Simulation summary

an O vacancy near the interface of Al2O3 on cation-terminated In0.5Ga0.5As(001), 3.3 Å into the amorphous Al2O3 from interface 2, the lower cation-terminated (001) face of In0.5Ga0.5As against Al2O3, at a site bonded to 3 Al by HISS (remark: one site in one model; shallow levels aren't counted; a nearby site is lower; a lower state of another sort isn't counted; a lower structure may be missing) -> q (E_VBM ≤ EF ≤ E_CBM, In0.5Ga0.5As) 2 e